Calculated properties

the Wannier-Mott model (on r2SCAN's masses and permittivity) gives monoclinic BiBr₃ in P2₁/c, no. 14 a Wannier-Mott exciton radius of 6.0 Å and a Wannier-Mott exciton binding energy of 0.219 eV.